## rhombohedral CoNaCs₂F₆ (space group R-3m, no. 166)
PBE0 results
magnetic moment: 0.20 μB per atom

## VCrO2Br2, sheet
HSEsol results
remark: doubtful
magnetic moment: 0.83 μB per atom

## cubic europium(II) fluoride (EuF₂) (space group Fm-3m, no. 225), (111) surface plane, 10.0 Å film
PBEsol results
magnetic moment: 2.33 μB per atom

## molybdenum disilicide (MoSi₂), film, in (100) orientation,, about 8 Å thick, with V for the outermost Mo
PBEsol results
magnetic moment: 0.19 μB per atom

## monoclinic FeCo (space group C2/m, no. 12), (100) surface plane, 4.2 Å film
PW91 results
magnetic moment: 2.35 μB per atom

## hexagonal FeHfGe (space group P-62m, no. 189), (10-10) surface plane, 5.6 Å film
LDA results
remark: doubtful
magnetic moment: 0.36 μB per atom

## fcc iron, (110) surface plane, 4.9 Å film
PBE results
magnetic moment: 2.74 μB per atom

## CoPdNi (space group P3m1), (11-20) surface, 5.2 Å film
PBEsol results
magnetic moment: 0.97 μB per atom

## AlMn₂Sb, film, in (100) orientation,, about 10 Å thick (on the ordered crystal's own axes), with Pb for the outermost Sb
PBE results
magnetic moment: 1.40 μB per atom

## nickel (Ni), film, in (0001) orientation,, about 12 Å thick, with Au for the outermost Ni
r²SCAN results
magnetic moment: 0.43 μB per atom

## monoclinic NiPd (space group C2/m, no. 12), (001) surface plane, 8.6 Å film
LDA results
magnetic moment: 0.52 μB per atom

## rhombohedral ordered Ge₀.₅Si₀.₅CrTe₃ (space group R3, no. 146), two-dimensional crystal, 2 layers
HSEsol results
magnetic moment: 0.60 μB per atom

## K2MgNiF6 (space group P4/mmm)
PBEsol results
magnetic moment: 0.20 μB per atom

## cubic BiPtDy (space group F-43m, no. 216)
PBEsol results
magnetic moment: 1.62 μB per atom

## monoclinic Cu₂Co (space group C2/m, no. 12), (100) surface plane, 12.2 Å film
r²SCAN results
magnetic moment: 0.59 μB per atom

## TiCu, (100) film, about 8 Å thick, with Co for the outermost Cu
PBE results
magnetic moment: 0.06 μB per atom

## trigonal PdMnTe₂ (space group P-3m1, no. 164)
LDA results
magnetic moment: 0.84 μB per atom

## rhombohedral NiClI (space group R3m, no. 160), two-dimensional crystal, 1 layer
optB88-vdW results
magnetic moment: 0.67 μB per atom

## tetragonal Mn₂LaGe₂ (space group I4/mmm, no. 139), (101) surface plane, 11.3 Å film
PBE results
magnetic moment: 0.97 μB per atom

## monoclinic TaVTe₄ (space group P2/m, no. 10)
LDA results
magnetic moment: 0.15 μB per atom

## RhPd2, (0001) film, about 14 Å thick ({111} on the underlying cubic axes), with Cu for the outermost Pd
PBE results
magnetic moment: 0.28 μB per atom

## vanadium dioxide(B) (space group C2/m, no. 12), (001) surface plane, 6.2 Å film
PBE results
magnetic moment: 0.33 μB per atom

## orthorhombic NiCoFe (space group Imm2, no. 44), (010) surface plane, 7.0 Å film
PBEsol results
magnetic moment: 1.70 μB per atom

## CoBr2, sheet
WC results
magnetic moment: 1.00 μB per atom